DFT results

1. ZnCd5SeSTe4 (P3m1), periodic 2/2 multilayer: r2SCAN CBM effective mass 0.11 m_0
2. Ba2SrMgSe2S2 (Pm), periodic 3/3 multilayer: PBEsol CBM effective mass 0.42 m_0